At the r2SCAN+U level, NaBa$_8$Cu$_3$As$_7$O$_{32}$S (P1) shows a lowest Γ-point optical vibrational wavenumber of 29 1/cm.
According to r2SCAN, the hafnium zirconium oxide Hf$_2$ZrO$_6$ (P2$_1$/c) has a lowest Γ-point optical vibrational wavenumber of 63 1/cm and a highest Γ-point phonon frequency including LO–TO splitting of 804 1/cm.